Simulation summary

- Cu₂SeBr (space group R3m), Cl_Br defect, 14.3% Cl substitution: r2SCAN lattice constant a 3.875 Å, c 19.71 Å, average nearest-neighbor distance at the 4-coordinate dopant site 2.402 Å, change in cell volume per atom -1.013 %
- VCo2Si6 (space group P-3m1), In substituting for Si (next to 1 Co, 3 Si and 3 V), 1 in 24: PBE lattice constant a 3.669 Å, c 10.76 Å, average nearest-neighbor distance at the 7-coordinate dopant site 2.684 Å, change in cell volume per atom 1.906 %
- rock-salt yttrium(III) phosphide, Ba_Y defect, 1 of 16 replaced: r2SCAN lattice constant a 5.736 Å, average nearest-neighbor distance at the 6-coordinate dopant site 3.006 Å, change in cell volume per atom 2.839 %
- ZrHfS₄ (space group C2/m): PBE+D3(BJ) lattice constant a 13.06 Å, unit-cell parameter b 3.620 Å, c 6.265 Å, theoretical density 5.085 g/cm^3, mean distance to the closest neighbouring atom 2.543 Å, cell angle beta (conventional cell) 118.6 °